- InNbO4(010) [P2/c]/AlF3(01-12) [R-3c] heterostructure: r2SCAN+rVV10 with HSE06 band edges band offset VBM(film) − VBM(substrate) 2.66 eV, band offset CBM(film) − CBM(substrate) -3.22 eV
- Rb2PtCl6(100) [Fm-3m]/Sc2O3(100) [Ia-3] heterostructure: r2SCAN+rVV10 with HSE06 band edges band offset VBM(film) − VBM(substrate) -1.26 eV, band offset CBM(film) − CBM(substrate) -3.93 eV
- NdAlO3(10-14) [R-3c]/Si3Ge(112) [P-4m2] [diamond structure (110)] heterostructure: r2SCAN+rVV10 with HSE06 band edges (remark: 4f levels left out) band offset VBM(film) − VBM(substrate) -4.26 eV, band offset CBM(film) − CBM(substrate) 0.59 eV
- Al2O3(100) [C2/m]/LaYO3(100) [Pnma] heterostructure: r2SCAN+rVV10 with HSE06 band edges band offset VBM(film) − VBM(substrate) -0.52 eV, band offset CBM(film) − CBM(substrate) -0.24 eV
- InSb(110) [F-43m]/SrZrO3(001) [Pnma] heterostructure: r2SCAN+rVV10 with HSE06 band edges band offset VBM(film) − VBM(substrate) 3.48 eV, band offset CBM(film) − CBM(substrate) -1.74 eV
- TlBr(110) [Pm-3m]/CaO2(001) [I4/mmm] heterostructure: r2SCAN+rVV10 with HSE06 band edges band offset VBM(film) − VBM(substrate) 0.73 eV, band offset CBM(film) − CBM(substrate) -2.53 eV
- GaP(100) [F-43m]/Bi2Ti4O11(100) [C2/c] heterostructure: r2SCAN+rVV10 with HSE06 band edges band offset VBM(film) − VBM(substrate) 2.81 eV, band offset CBM(film) − CBM(substrate) 1.47 eV
- InGaAs2(100) [P-4m2] [zincblende (110)]/ZnSnP2(110) [I-42d] heterostructure: r2SCAN+rVV10 (remark: not checked against measurements) band offset VBM(film) − VBM(substrate) 0.36 eV, band offset CBM(film) − CBM(substrate) -0.69 eV